HSE06 on r2SCAN geometries predicts that a Ga atom (with a share of the trapped electrons; neighbours O at 1.92, 1.92 and 1.96 Å; nearest metal Zn at 2.51 Å; 1.74 Å from the defect) at an O vacancy (charge 0; the missing O was bonded to 1 In, 2 Ga and 1 Zn; nearest metals Zn at 1.5 Å, Ga at 1.7 Å, Ga at 2.3 Å, In at 2.4 Å and Ga at 3.7 Å) in amorphous InGaZnO4 of low density (5.53 g/cm³) (remark: such values missed their lab check; a learned potential made the glass) has a quadrupole coupling C_Q of ⁷¹Ga of 16.7 MHz and a field-gradient asymmetry η of 0.29.
LAK on r2SCAN geometries gives an O atom (bonded to 1 Ga and 3 Zn at 1.88 to 2.17 Å) in amorphous In-Ga-Zn oxide (In:Ga:Zn = 1:3:6) (defect-free, quenched sample 4) (remark: such values missed their lab check; a learned potential made the glass) a quadrupole coupling C_Q of ¹⁷O of 3.30 MHz.
PBEsol ΔSCF on r2SCAN+rVV10 geometries predicts that an O atom (in AlCl3HHfO2; bonded to H and Al; accepting an H bond from O) of the adsorbed product of the step Al-O-H* + HfCl4 → Al-O-HfCl3* + HCl (earlier: AlMe3 monomer binds at O-H and loses Me as CH4, then H2O replaces the grafted group's Me with OH, releasing CH4 (twice)) on (101) surface of α-cristobalite SiO2 with a single-silanol density of 4.9 nm⁻² (surface concentration Γ = 0.61 nm⁻²) (remark: its lab check passed, but had no case like this; the product may have lower forms) has a core-level O 1s binding energy (from the vacuum level of the adsorbate-free surface, calibrated to one measured line) of 537.86 eV and a core-level O 1s binding-energy shift (relative to the substrate's own line) of -0.09 eV.
PBEsol predicts that a single adsorbed W atom on W(110) surface-alloyed with Mn to 25% of the top layer (remark: the added element's arrangement is assumed) has a distance to the nearest Mn atom (at its lowest site) of 2.22 Å, a height above the clean surface's outermost atom (at its lowest site) of 1.57 Å, a Bader charge (at its lowest site) of -0.13 e and a magnitude of its Hirshfeld spin moment (at its lowest site) of 0.02 μB.
LAK on r2SCAN geometries gives an O atom (bonded to 4 In; to 3 In without the defect; 2.91 Å from the defect) at interstitial H (charge -1; as H on metal; nearest metals In at 1.9 Å, In at 1.9 Å, Zn at 3.0 Å, Ga at 3.3 Å and In at 3.4 Å) in amorphous In-Ga-Zn oxide (In:Ga:Zn = 2:2:1) (remark: such values missed their lab check; a learned potential made the glass; usually not the lowest form at this charge) a quadrupole coupling C_Q of ¹⁷O of 3.64 MHz.
PBEsol ΔSCF on r2SCAN+rVV10 geometries predicts that a surface Ga atom (bonded to 3 P; 0.6 Å below the surface's top heavy atom; one of 6 alike) of clean (110)-oriented GaP surface (remark: its calibration, in a metal, may not carry over) has a core-level Ga 2p3/2 binding energy (from the vacuum level, calibrated to one measured line) of 1122.16 eV.
r2SCAN-D4//ωB97X-D3(BJ) predicts that the gas-phase dissociative ionization e⁻ + RuCpMe(CO)2 → RuCpMe(CO)⁺ + CO + 2 e⁻ (remark: not checked against measurements) has a thermochemical threshold energy at 0 K of 9.56 eV.
r2SCAN+rVV10 gives a free-standing (110) film of 10 cation layers cut from rock salt (Fm-3m) MgO (bare) (remark: not checked against measurements; the k-mesh can miss a band edge) an ionisation energy (mean of both faces) of 4.86 eV, an electron affinity (mean of both faces) of 2.20 eV and a calculated band gap (counting any surface states) of 2.7 eV.
DD-r2SCAN gives Ir on Al's site in α-Al2O3 (space group R-3c) (net spin 3 μB at charge +3 and 2 μB at charge +2) (remark: such barriers missed their lab check, and real ones can be far lower) a classical capture barrier from the configuration-coordinate curves (hole capture at charge +2) of 0.00 eV and a Marcus capture barrier (hole capture at charge +2) of 0.00 eV.
transition-state theory on rev-vdW-DF2//r2SCAN+rVV10 predicts that the reaction HfI4 → HfI3* + I* on clean TiSi2(001) with the C54 structure (at a gas pressure of 10 Pa, in a 1.57 nm² simulation cell) (remark: this method missed its lab check on sticking probabilities; other bonds change too; the saddle may be that of another motion; the slab has a lower form) has a Arrhenius activation energy of the reaction from the adsorbed state (250 °C) of 0.47 eV, a log10 of the rate constant of the reaction from the adsorbed state in s⁻¹ (250 °C) of 8.3, a log10 of the reverse rate constant in s⁻¹ (250 °C) of 10.2 and a log10 of the forward rate per site in s⁻¹, ignoring the reverse reaction (250 °C) of 3.9.
r2SCAN+rVV10 gives a 2-atom W cluster on bare Si(100), with buckled dimers (p(2×2)) (lowest form found, unreacted with the surface) (remark: this method missed its lab check; may include a change of the surface itself; rests on an intact structure that is metastable against reacting with the surface) a binding energy per atom against isolated adatoms (positive if bound) of 0.33 eV, an energy to detach one atom as an isolated adatom of 0.65 eV, an energy per atom relative to the bulk metal of 2.34 eV and a binding energy per atom against free atoms (positive if bound) of 6.01 eV.
r2SCAN gives N_O in amorphous In-Ga oxide (In:Ga = 1:1) (oxygen position formerly bound to one gallium (2.02 Å) and three indium atoms (2.09, 2.17, 2.33 Å)) (remark: a learned potential made the glass; not checked against measurements, and a related check on crystals missed; the RPA puts such levels lower in energy; one site in one model) a transition level below conduction band (+1/-1) of 1.30 eV.